Within ωB97M-V//r2SCAN+rVV10, the reaction N-H* + SiMe3(NMe2) → N-SiMe3* + HNMe2 (first ligand exchange) on β-Si3N4(10-10) with 4.5 NH2 and 4.5 NH per nm² (1.32 nm² cell) (remark: r2SCAN+rVV10 missed its lab check on barriers) is found to have an activation barrier (from the adsorbed state) of 1.83 eV, a transition-state energy (relative to the separated reactants) of 1.05 eV, a reverse barrier (from the adsorbed products) of 1.65 eV and an overall barrier (largest rise from any state to a later one, desorption included) of 1.83 eV.
Within r2SCAN, Sn(Hf) in monoclinic hafnium oxide (space group #14) (remark: this charge state isn't settled) is found to have a distance from the Sn atom to its nearest neighbour, O (charge +2) of 2.03 Å, a displacement of the Sn atom from the lattice site (charge +2) of 0.22 Å, a distance from the Sn atom to its nearest neighbour, O (charge +1) of 2.04 Å and a displacement of the Sn atom from the lattice site (charge +1) of 0.12 Å.
The (N(O) + Si(In)) complex in bixbyite indium oxide (+3 charge state, spin-1/2, at the In site with 6 O neighbors at an average distance of 2.19 Å, near-C1 symmetry) was studied in r2SCAN on HSE06 geometries, where its net spin on all the In atoms equals 0.02 electrons, its net spin on all the N atoms equals 0.71 electrons, its net spin on all the O atoms equals 0.28 electrons and its net spin on all the Si atoms equals 0.00 electrons.
Within ωB97M-V//ωB97X-D3(BJ), the gas-phase dissociative electron attachment e⁻ + MoO(Me-amd)2 → Mo(Me-amd)2 + O⁻ (Me-amd: N,N'-dimethylacetamidinato) (remark: not checked against measurements) is found to have a thermochemical threshold energy at 0 K of 5.48 eV.
the Σ29 [001](730) STGB in FCC Al was studied in r2SCAN, where its radius of the largest interstitial hole, to the nearest nucleus equals 2.37 Å.
the reaction CH3I* → CH3* + I* on C49-TiSi2(021) was studied in non-spin-polarized r2SCAN+rVV10//rev-vdW-DF2 in VASP (remark: the same calculation in rev-vdW-DF2 missed its lab check; these minima needn't be the lowest), where its forward barrier from the local minimum just before the transition state equals 0.636 eV and its reverse barrier from the local minimum just after the transition state equals 2.463 eV.
the gas-phase reaction of RuCl4 with H2 giving the oxidative-addition product RuH2Cl4 was studied in transition-state theory with Eckart tunneling on r2SCAN-D4//ωB97X-D3(BJ) (remark: the same calculation in ωB97M-V missed its lab check on rates; a ground state's spin is unsure; spin-contaminated; part of the path wasn't followed, so the barrier may be higher; a far lower saddle may exist; may be far slower at low pressure), where its log10 of the rate constant in cm³ molecule⁻¹ s⁻¹ (100 °C, high-pressure limit) equals -23.2, its log10 of the rate constant in cm³ molecule⁻¹ s⁻¹ (200 °C, high-pressure limit) equals -20.7, its log10 of the rate constant in cm³ molecule⁻¹ s⁻¹ (300 °C, high-pressure limit) equals -19.0 and its log10 of the rate constant in cm³ molecule⁻¹ s⁻¹ (400 °C, high-pressure limit) equals -17.8.
Within harmonic transition-state theory on RPBE//rev-vdW-DF2, the surface reaction AlH3I* + TaI4* ⟶ TaHI4* + AlH2I* on the Al-terminated Al3Ta(110) slab is found to have a log10 of the forward rate constant in s⁻¹ (200 °C, per site at unit coverages) of 2.4, a log10 of the forward rate constant in s⁻¹ (300 °C, per site at unit coverages) of 4.3, a log10 of the forward rate constant in s⁻¹ (400 °C, per site at unit coverages) of 5.6 and a log10 of the backward rate constant in s⁻¹ (300 °C, per site at unit coverages) of 4.3.
Within PBEsol, Mg(C) in 4H-silicon carbide (space group #186) (4H, Mg_C(k), q = 0, relaxed to an off-site Mg_i–V_C-like geometry) (remark: from a small supercell, whose images affect the defect strongly) is found to have an on-site force constant of Mg (softest direction) of 14.5 eV/Å², an on-site force constant of Mg (intermediate direction) of 21.2 eV/Å² and an on-site force constant of Mg (stiffest direction) of 21.3 eV/Å².
The initial uptake of tricarbonyl(trimethylenemethane)ruthenium after the inhibitor butylphosphonic acid (100 Pa; a layer with a one-molecule gap in each cell wherever it stays) on TiN(111) bearing a full monolayer of O on the next N sites, one third of them capped with H, vs. amorphous SiO2 at 4.1 OH/nm² (precursor pressure at the surface 10 Pa) was studied in transition-state theory on optB88-vdW//r2SCAN+rVV10 (no better than guessing on published processes) (remark: r2SCAN+rVV10 missed its lab check on sticking probabilities; first steps on ideal surfaces, not a film's selectivity; one patch of a glass that a learned potential made; the limits are for a further step that takes 1 s or no time; the reference surface relaxed to a lower form; the slab has a lower form; this approach missed its lab check on selectivity; uptake on SiO2 may be too high; uptake on oxidised TiN is rough), where its lower limit of log10 of the uptake rate on oxidised TiN over that on SiO2 (350 °C) equals -0.2 and its upper limit of log10 of the uptake rate on oxidised TiN over that on SiO2 (350 °C) equals 1.7.
Within rev-vdW-DF2, the reaction Al(N(CH3)2)2(acac)* → Al(N(CH3)2)(acac)* + N(CH3)2* on Al-terminated θ-CuAl2(001) (acac: acetylacetonate) (remark: this method puts whole depositions too far uphill) is found to have a reaction energy (each species adsorbed separately) of -0.06 eV.
Within LAK on r2SCAN geometries, an O atom (bonded to 1 In, 2 Ga and 1 Zn; 2.94 Å from the defect) at an O vacancy holding two H (charge +2; as one H on metal and a hydroxyl; the missing O was bonded to 3 In and 1 Ga; nearest metals In at 2.1 Å, In at 2.2 Å, Ga at 2.3 Å, In at 2.4 Å and Ga at 3.4 Å) in non-crystalline InGaZnO4 (remark: such values missed their lab check; a learned potential made the glass; the sign means little, as η is near 1) is found to have a quadrupole coupling C_Q of ¹⁷O of -1.07 MHz.
pyridine adsorbed on α-cristobalite SiO2(101) with 2.4 OSiMe3 and 2.4 OH per nm² (molecularly adsorbed at 0.61 per nm²) was studied in CCSD(T)-corrected RPA+rSE//r2SCAN+rVV10 (remark: not checked against measurements; one of several forms of this termination), where its adsorption energy (negative if bound) equals -0.73 eV.
Within r2SCAN, tungsten substituted for silicon at the (112)[1-10] symmetrical tilt grain boundary in C11b-structured MoSi2 (solute on the roomiest Si site, 0.82 nm² of boundary per solute atom) (remark: not checked against measurements) is found to have a segregation energy from a substitutional site in bulk MoSi2 (negative if bound) of -1.12 eV.
Within HSE06, an O vacancy near the interface of GeO2 on Ge(001) (4.9 Å into the amorphous GeO2 from interface 2, at a site bonded to 2 Ge) (remark: one site in one model) is found to have a net spin moment (charge state 0) of 0.00 μB and a shortest distance across the vacancy, Ge-Ge (charge state 0) of 4.56 Å.
Within rev-vdW-DF2, an ordered monolayer of the aminosilane C15H35NSi (O-H* + R-SiMe2(NMe2) → O-SiMe2R* + HNMe2, R = undecyl) on hydroxylated α-Al2O3(0001), with 15.3 bridging OH per nm² (2.56 molecules per nm², 2 per cell) (remark: not checked against measurements) is found to have a reaction energy per molecule (from the uncoated surface and the gas, negative if favourable) of -1.04 eV and a reaction energy per area (from the uncoated surface and the gas, negative if favourable) of -2.7 eV/nm².